First-principles data

DFT (r2SCAN) run on La₄Cu₃MoO₁₂ [Im3̄m, no. 229] finished: formation enthalpy = -2.4 eV/atom
DFT (r2SCAN) run on Pd₄HgZn₂Sn [P4/mmm, no. 123] finished: formation enthalpy = -0.4 eV/atom
DFT (r2SCAN) run on Be₇Se₂I₁₀ [C222, no. 21] finished: formation enthalpy = -0.7 eV/atom
DFT (r2SCAN) run on SrBiAs₂ [C2/m, no. 12] finished: formation enthalpy = -0.6 eV/atom
r2SCAN+U run on BaFeAlO₄ [C2, no. 5] finished: formation enthalpy = -2.8 eV/atom
DFT-PBE run on Sc₃SnB₄ [Pmmm, no. 47] finished: formation enthalpy = -0.7 eV/atom
r2SCAN+U run on KV₄O₅ [P1, no. 1] finished: formation enthalpy = -2.1 eV/atom
r2SCAN+U run on Fe₂Mo₂O₁₀H₃ [P1̄, no. 2] finished: formation enthalpy = -1.6 eV/atom
DFT (r2SCAN) run on SrGe(BO3)2 [R-3] finished: formation enthalpy = -2.6 eV/atom
r2SCAN+rVV10 run on LaAlN₂ [I4̄2d, no. 122] finished: formation enthalpy = -1.5 eV/atom
r2SCAN+rVV10 run on Hf₃B₄Bi₃ [P3̄m1, no. 164] finished: formation enthalpy = -0.6 eV/atom
DFT-PBE run on CaZn₂As₂ [P3̄m1, no. 164] finished: formation enthalpy = -0.7 eV/atom
DFT-PBE run on LaVO₄ [P4/nbm, no. 125], spin polarization neglected finished: formation enthalpy = -3.0 eV/atom
r2SCAN+rVV10 run on BiInGe₃Te₅ [R3m, no. 160] finished: formation enthalpy = -0.1 eV/atom
DFT (r2SCAN) run on RbSn [P4̄3m, no. 215] finished: formation enthalpy = -0.2 eV/atom
r2SCAN+rVV10 run on RbYS2 [P4/nmm] finished: formation enthalpy = -1.9 eV/atom
r2SCAN0 run on K₂AlF₅ [P4/mmm, no. 123] finished: formation enthalpy = -3.6 eV/atom
r2SCAN+U run on BaNi2TeO8 [P1] finished: formation enthalpy = -1.3 eV/atom
HSEsol run on Ba₃BiO₃Br₃ [R3m, no. 160] finished: formation enthalpy = -2.3 eV/atom
DFT (r2SCAN) run on La2BiO3Br3 [P21/m] finished: formation enthalpy = -2.6 eV/atom
DFT (r2SCAN) run on CoIBr [Cc] finished: formation enthalpy = -0.5 eV/atom
DFT-PBE run on Li₂WO₄ [Fd3̄m, no. 227] finished: formation enthalpy = -2.2 eV/atom [measured: Li2WO4 (hexagonal, R-3): formation enthalpy -1603.7 kJ/mol (298 K)]
r2SCAN+rVV10 run on Ge₂RuI₆ [R3̄, no. 148] finished: formation enthalpy = -0.2 eV/atom
r2SCAN+U run on Li₂NiSiO₄ [Fmm2, no. 42] finished: formation enthalpy = -2.4 eV/atom